When the (010) surface of InS (space group Pnnm) (ending in S over In) is calculated with r²SCAN, the surface energy σ is 0.6 J m-2.
We ran r2SCAN+rVV10 on a (40-1)-oriented Mn2TaSe6 surface (space group C2/m) (terminated by Se (out of MnSe) over Mn (out of MnSe) and Se) and found that its surface energy σ is 0.3 J m-2.
We ran r2SCAN+rVV10 on a (310)-oriented Sc5Sb4Te surface (space group I4/m) (terminated by Sc5Sb4Te over Sc5Sb4Te) and found that its surface energy σ is 0.7 J m-2.
We ran r²SCAN on a (100)-oriented Mg3Sn2O7 surface (space group Cmc21) (terminated by O over Mg) and found that its surface energy σ is 1.3 J m-2.
When a (110)-oriented Ta6SnSb surface (space group Pm-3) (terminated by half a plane of SnSb over 2 Ta) is calculated with r²SCAN, the surface energy σ is 2.2 J m-2.
We ran r²SCAN on the (001) surface of Y4Fe3B6 (space group C2/m) (ending in half a plane of Fe over 2 Y) and found that its surface energy σ is 1.1 J m-2.
When a (010)-oriented SiNF surface (space group Pmn21) (terminated by F over Si) is calculated with r2SCAN+rVV10, the surface energy σ is 0.2 J m-2.
When a (001)-oriented LaMgRh surface (space group Pnma) (terminated by La over Rh) is calculated with r²SCAN, the surface energy σ is 1.0 J m-2.
When a (10-10)-oriented hexagonal K2SiF6 surface (terminated by half a plane of K over F) is calculated with r²SCAN, the surface energy σ is 0.3 J m-2.
When a (110)-oriented CsLiCdP2O7 surface (space group Pmc21) (terminated by 2 Cs over O) is calculated with r²SCAN, the surface energy σ is 0.5 J m-2.
We ran r²SCAN on a (0001)-oriented LiScS2 surface (space group R-3m) (terminated by half a plane of Li over S) and found that its surface energy σ is 0.5 J m-2.
We ran r²SCAN on a (20-1)-oriented La3RuSi3 surface (space group C2/m) (terminated by La over La and La) and found that its surface energy σ is 0.6 J m-2.